Crystal  Space group  System  Method  Minimum optical phonon frequency ω_min at the Γ point (imaginary modes negative) [cm⁻¹]
Mg₂Ru₂Y  I4/mmm  -  HSE06  72.05
CuTiZr₂  P4/mmm  under biaxial strain of +3% in the (100) plane  HSE06  107.8